Simulation summary

orthorhombic ScPtCu₂ (Pmmn, orthorhombic) by DFT-r2SCAN -> stiffness matrix element C11 244 GPa, stiffness matrix element C12 119 GPa, stiffness matrix element C13 98.0 GPa, stiffness matrix element C22 213 GPa, stiffness matrix element C23 110 GPa, stiffness matrix element C33 184 GPa
tetragonal Pt₃Al (P4/mbm, tetragonal) by DFT-r2SCAN (remark: metallic, and in good metals electrons carry most of the heat) -> bulk modulus divided by modulus of rigidity 2.90, longitudinal elastic wave velocity (v_l) 4.53 km/s, shear wave velocity 2.20 km/s, average sound velocity 2.47 km/s, Debye temperature 300 K, glass limit of κ_lat 0.83 W m-1 K-1
triclinic Na₆Zn(SO₄)₄·2H₂O (P1̄, triclinic) by DFT-r2SCAN -> atomic volume 11 Å³ per atom
triclinic V₂O₃ (P1, triclinic) by r²SCAN+U -> enthalpy of formation -2.5 eV per atom [measured: V2O3 (hexagonal, R-3c): formation enthalpy -1218.8 kJ/mol (298 K)]
monoclinic SrF₄ (C2/m, monoclinic) by DFT-r2SCAN -> nearest-neighbour spacing d(F–F) 1.53 Å, shortest Sr–F bond length 2.46 Å
orthorhombic Ti₂CoNi₅ (Pbam, orthorhombic) by DFT-r2SCAN -> local magnetic moment on Ti -0.17 μ_B, local magnetic moment on Co 0.86 μ_B
orthorhombic Ca₂YPt (Amm2, orthorhombic) by DFT-r2SCAN -> 4d orbital population per Y atom (occupied states) 2.2, Y 4d-band center vs. E_F (occupied states) -2.28 eV, 5d orbital population per Pt atom (occupied states) 9.2, Pt 5d-band center vs. E_F (occupied states) -3.57 eV
LaY2ScSb4 (P2/m) by DFT-HSE06 -> calculated VBM–CBM gap 0.0 eV